DFT results

Hf$_6$Nb$_{12}$Al$_{11}$Hg (space group Amm2); optB88-vdW; DOS within ~0.4 eV of E$_F$ 0.720 states/eV per atom
La$_3$YRu$_4$Pb$_4$Si$_4$ (space group Cm); r²SCAN; DOS within ~0.4 eV of E$_F$ 0.406 states/eV per atom; ΔE$_{mix}$ vs. P21/m LaRuPbSi and P21/m YRuPbSi 5.784 meV per atom